Formula	Space group	System	Theory	Remark	Result
C4Si3Ta	P3m1	-	SevenNet-0 (machine-learned potential)	-	heat of formation -0.2 eV/atom
ordered Ga0.5Al1.5O3	R3	Sn_Al defect (site 3 of 3), substituted fraction x = 1/12	PET-OMat-S (machine-learned potential)	-	ΔE_sub 5.8 eV
HgZnS2	R3m	Sb substituting for Zn, 1 in 7	GGA-PBEsol	-	ΔE_sub 2.5 eV
Sc6AlInN8 (scandium aluminum indium nitride)	Cm	-	r²SCAN	doubtful: it includes the strain energy of another functional's geometry	heat of formation -1.8 eV/atom
ordered Ge0.5Si0.5O2	C2221	-	r²SCAN	-	a 7.034 Å; cell parameter along the b axis 7.042 Å; c lattice constant 6.940 Å
InGaAlAs3 (indium gallium aluminum arsenide)	-	slab cut parallel to the (010) plane, approximately 10 Å in thickness, {100}-oriented with respect to the parent tetragonal axes	PBE+D3	-	IP 5.0 eV
rock-salt PbS	-	(001) surface, d_slab = 6.0 Å	AM05	-	E_surf 0.1 J m⁻²
AlSb (aluminum antimonide)	Cmcm	(100) surface, d_slab = 5.5 Å	LDA	doubtful	DOS near E_F (about ±0.2 eV) 0.444 states/eV per atom